{"compound": "Pb₄PtS₂Se₃", "space_group": "R3m", "method": "PET-OMat-S (machine-learned potential)", "remark": "without LO-TO splitting", "highest zone-center phonon [cm-1]": 201}
{"compound": "Pd₂Au₃CuIn₃", "space_group": "P6̄2m", "system": "at a pressure of 5 GPa", "method": "r²SCAN", "lattice constant a [Å]": 7.688, "lattice constant c [Å]": 2.959, "density [g/cm³]": 13.29, "mean distance to the nearest neighbour [Å]": 2.726, "mean distance from the Cu site to its 11 nearest neighbours [Å]": 2.748}
{"compound": "Ga2InPAs2", "space_group": "Imm2", "method": "HSE", "calculated band gap [eV]": 1.32}
{"compound": "LuAg₂", "space_group": "P6/mmm", "method": "GGA-PBEsol", "lowest optical phonon at the zone centre (negative if imaginary) [cm⁻¹]": 59.41}
{"compound": "Sb₂SeS₂", "system": "sheet", "method": "GGA-PBEsol", "ionization potential [eV]": 5.19}
{"compound": "Ag₂CdGeSe₂Te₂", "space_group": "Fmm2", "method": "r²SCAN", "volume [Å³/atom]": 29.3}
{"compound": "Mg₂PbSnS₄", "space_group": "P2/m", "method": "r²SCAN", "volume [Å³/atom]": 21.6}
{"compound": "Y₂SO₆", "space_group": "I4̄2m", "method": "AM05", "electron effective mass [m_e]": 0.96}
{"compound": "Pb3Hg2S4Te", "space_group": "R3m", "system": "at 6 GPa", "method": "r²SCAN", "volume [Å³/atom]": 23.7}
{"compound": "Pt₄PdNi₇", "space_group": "P1̄", "method": "GGA-PBEsol", "volume [Å³/atom]": 12.4}
{"compound": "C6H10O3", "space_group": "P32", "method": "PET-OMat-S+D3(BJ) (machine-learned potential)", "remark": "without LO-TO splitting", "highest zone-center phonon [cm-1]": 3274}
{"compound": "AgInTeS", "space_group": "I212121", "method": "PET-MAD-S 1.6+D3(BJ) (machine-learned potential)", "volume [Å³/atom]": 28.2}
{"compound": "Ba2AlSnAs", "space_group": "P21/m", "method": "MACE-MPA-0 (machine-learned potential)", "formation energy [eV/atom]": -0.72}
{"compound": "ThCuPO", "space_group": "P4/nmm", "system": "-2% (110) biaxial strain", "method": "r²SCAN", "volume [Å³/atom]": 15.4}
{"compound": "Pb₃SiC", "space_group": "Cm", "method": "r²SCAN", "density of states within about 0.2 eV of the Fermi level [states/eV per atom]": 0.234}
{"compound": "SrAgIn", "space_group": "P6̄2m", "method": "GGA-PBEsol", "bulk modulus [GPa]": 45}